PBEsol predicts that LaPdSi2 (Cmcm) has an electronic DOS in a window of about ±0.2 eV centered on the Fermi energy of 0.403 states/eV per atom.
r2SCAN predicts that Co2Al2Pb (P-3m1) has an electronic DOS in a window of about ±0.2 eV centered on the Fermi energy of 0.684 states/eV per atom.
PBEsol gives Ga2AlN2Sb (P3m1) an electronic DOS in a window of about ±0.2 eV centered on the Fermi energy of 0.208 states/eV per atom.
PBEsol gives Pd4CuAu (C2/m) an electronic DOS in a window of about ±0.2 eV centered on the Fermi energy of 1.380 states/eV per atom.